Simulation summary

## cobalt disilicide [P4/mmm], (110) facet, d_slab = 7.6 Å
GGA-PBEsol results
γ_surf: 1.3 J m-2

## Ni3IrGe2Si2 [I4mm], (100) surface, 4.6 Å film
CHGNet 0.3.0 (machine-learned potential) results
γ_surf: 0.5 J m-2

## ordered Hf₀.₅Zr₀.₅N [P6̄m2], (112̄0) facet, d_slab = 9.5 Å
PET-OMAD-S (machine-learned potential) results
γ_surf: 2.5 J m-2

## ordered Ta₀.₅Nb₁.₅Mo [P3̄m1], (112̄0) facet, d_slab = 6.8 Å
GGA-PBE results
remark: doubtful: it includes the strain energy of another functional's geometry
γ_surf: 2.4 J m-2

## V₂CrFe [P4/mmm], (110) facet, d_slab = 6.0 Å
GGA-PBE results
remark: doubtful: it includes the strain energy of another functional's geometry
γ_surf: 3.0 J m-2

## zinc-blende aluminum phosphide [F4̄3m], (110) facet, d_slab = 11.7 Å
GGA-PBE results
γ_surf: 0.9 J m-2

## Ga₂NP [P3m1], (112̄0) facet, d_slab = 7.0 Å
PET-MAD-S 1.6 (machine-learned potential) results
γ_surf: 0.5 J m-2

## LiAgCl2 [P4/mmm], (110) surface, 5.3 Å film
RPBE results
remark: doubtful: it includes the strain energy of another functional's geometry
γ_surf: -0.1 J m-2

## NiSi [Pmmn], (110) surface, 6.6 Å film
r²SCAN results
remark: doubtful: it includes the strain energy of another functional's geometry
γ_surf: 1.0 J m-2

## AgCuS [Cmcm], (010) surface, 13.5 Å film
GGA-PBE results
remark: doubtful: it includes the strain energy of another functional's geometry
γ_surf: 0.3 J m-2

## BaAg₂TiSe₄ [I222], (010) facet, d_slab = 3.7 Å
GGA-PBEsol results
γ_surf: 0.3 J m-2

## Fe₃Co₂ [Fmmm], (010) facet, d_slab = 5.9 Å
PET-OMat-S (machine-learned potential) results
γ_surf: 2.4 J m-2